Computed values

compound	symmetry	theory	formation energy [eV/atom]
ordered Cs$_{0.5}$K$_{0.5}$CaP	#99	LDA	-0.86
Cu$_{4}$BaP$_{2}$	#166	r2SCAN	-0.45